Simulation summary

Formula, Symmetry, Case, Theory, Remark, Result
monoclinic HfO2, P21/c, "In on Hf's site next to Nb on Hf's site, charge -1, spin 1/2, about C1 symmetry", DD-PBE0 on HSE06 geometries, -, integrated spin density summed over all Hf sites 0.03 electrons; integrated spin density summed over all In sites 0.00 electrons; integrated spin density summed over all Nb sites 0.77 electrons; integrated spin density summed over all O sites 0.19 electrons
zircon-type hafnium orthosilicate, -, "silicon–silicon complex (Si(Hf)–Si(Hf)), charge -1, spin 1/2, about C1 symmetry", DD-PBE0 on HSE06 geometries, this charge is never the stable one, integrated spin density summed over all Hf sites 0.00 electrons; integrated spin density summed over all O sites 0.37 electrons; integrated spin density summed over all Si sites 0.63 electrons